First-principles data

Task: estimate the r2SCAN meta-GGA result for Cu<sub>2</sub>Mo<sub>4</sub>O<sub>13</sub> (#2).
Answer: formation enthalpy -1.81 eV atom⁻¹

Q: What does r2SCAN meta-GGA give for CaMoO<sub>3</sub> (#62)?
A: The formation enthalpy is -2.61 eV atom⁻¹.
Measurements on CaMoO3 (Pnma) find a formation enthalpy of -296 kcal/mol (298 K).

Q: What does r²SCAN+rVV10 give for Mo<sub>3</sub>OsIr<sub>3</sub> (#176)?
A: The formation enthalpy is -0.18 eV atom⁻¹.

Task: estimate the r²SCAN+U result for Mg<sub>6</sub>Cr<sub>2</sub>RhV<sub>9</sub>O<sub>24</sub> (#2).
Answer: formation enthalpy -2.59 eV atom⁻¹

Task: estimate the r²SCANh result for ZnBe<sub>3</sub>Se<sub>4</sub> (#215).
Answer: formation enthalpy -0.93 eV atom⁻¹

Task: estimate the r2SCAN meta-GGA result for Cs<sub>2</sub>HfTa<sub>3</sub>O<sub>9</sub>F<sub>3</sub> (#198).
Answer: formation enthalpy -3.29 eV atom⁻¹

Q: What does r²SCAN+rVV10 give for AgBiS2 (C2/c)?
A: The formation enthalpy is -0.33 eV atom⁻¹.
As measured, AgBiS2 (phase not stated) has a formation enthalpy of -0.3073 eV/atom (298 K, EMF).

Task: estimate the r2SCAN meta-GGA result for Y4AgHg3 (Im-3m).
Answer: formation enthalpy -0.53 eV atom⁻¹